Compound	Symmetry	Case	Method	Remark	Result
Nb3WS8	R-3m	-	r2SCAN+D3(BJ)	-	ρ 5.181 g/cc; mean nearest-neighbour (NN) spacing 2.443 Å; a 6.643 Å; c 18.09 Å; average distance from Nb to its 6 nearest neighbors 2.466 Å; average distance from W to its 6 nearest neighbors 2.427 Å
Sc3PdAl3Si2(10-10) surface	P-62m	d_slab = 11.4 Å	DFT-HSE06	-	N(E) within ~0.2 eV of EF 0.195 states/eV per atom
TiCoRh	P2/c	-	MACE-MPA-0 (machine-learned potential)	-	volume per atom 13.4 Å^3/atom
La3LuAl4O12	Im-3m	-	MS1	doubtful: it includes the strain energy of another functional's geometry	formation energy from the elements -3.40 eV/atom
PdSnS	P213	neutral missing S atom, 24-atom simulation cell	DFT-PBEsol	-	calculated highest occupied to lowest unoccupied eigenvalue gap 0.026 eV
CeO2 (cerium(IV) oxide)	-	(111)-oriented slab, ca. 9 Å thick	MS0	-	calculated min. direct gap 2.253 eV
TaW3Mo4(010) surface	Immm	d_slab = 8.9 Å	DFT-HSE06	-	WF 4.76 eV
In5As4Sb	Imm2	(100) surface, 4.4 Å film	DFT-HSE06	-	CBM depth below vacuum 3.37 eV